Computed values

When HgCdTe2 (space group Pnma) is calculated with r2SCAN+rVV10, the calculated density is 5.89 g cm⁻³.
We ran r²SCAN on Sr2Ag4Zn3Ga (space group P-4m2) and found that its L* is 91, its CIE 1976 a* coordinate is -1, its CIE 1976 b* coordinate is 2 and its CIE 1976 a,b chroma is 2.
When Rb2MnMoN4 (space group #5) is calculated with r²SCAN, the Fermi-level density of states is 0.12 per eV per atom.
When C26H28O2S4 (space group #2) is calculated with r2SCAN+rVV10 shifted to the HSE06 gap, the long-wavelength index of refraction is 2.54, the ion-clamped dielectric constant is 6.45, the refractive index at 589 nm is 1.69, the Δn(λ → ∞) is 1.859, the refractive-index anisotropy at 589 nm is 1.272 and the direct-transition absorption onset at α = 1 × 10⁴ cm⁻¹ is 0.91 eV.